Computed values

formula, symmetry, method, ρ_calc [g/cm3], energy relative to competing phases [meV atom⁻¹], cohesive energy E_c [eV per atom], electronic density of states at the Fermi level N(E_F) [per eV per atom]
cubic copper gallium oxide (CuGa5O8), "F-43m, no. 216", r2SCAN, 6.22, 82, 4.76, 0.21
hexagonal Ba6 N2 Sb1 Sn1, "P-6m2, no. 187", r2SCAN, 5.36, 15, 3.66, 0.63